Computed values

We ran RPBE//rev-vdW-DF2 on the reaction SiH3CH3* → CH3* + SiH3* on Ni-terminated δ-Ni2Si(100) (axes b < a < c) precovered with 2.9 PF3 per nm² (1.05 nm² cell) (remark: not checked against measurements; it may split as it lands; the layer rearranges into a higher form than its reference, and a lower one may exist) and found that its reaction energy (each species adsorbed separately) is 0.39 eV.
When the reaction Si-O + HBr → Si-Br + H-O of one molecule with one Si-O bond in B/P co-doped amorphous silica (3 B and 2 P per 14 Si, Si28B6P4O75 supercell) (mean over 3 typical bonds) is calculated with r2SCAN+rVV10 (remark: this method missed its lab check on reaction energies; the glass is a bond-switching model; at some sites the attacked bond doesn't fully break), the reaction energy (from the free gas and the empty glass, negative if favourable) is 1.11 eV.
We ran r2SCAN+rVV10//rev-vdW-DF2 on SiCl4* → SiCl3* + Cl* on a RuSi(110) slab (CsCl type, Ru/Si-terminated) with a preadsorbed Si coverage of 14.4 nm⁻² (0.97 nm² cell) (remark: not checked against measurements; the surface itself rearranges) and found that its reaction energy (each species adsorbed separately) is -0.57 eV.
We ran RPBE//rev-vdW-DF2 on the reaction Mo((CH3)3CNH)((CH3)3CN)(NH)* → Mo((CH3)3CNH)((CH3)3CN)N* + H* on Mo/N-terminated β-Mo2N(001) (remark: this method puts whole depositions too far uphill) and found that its reaction energy (each species adsorbed separately) is -0.06 eV.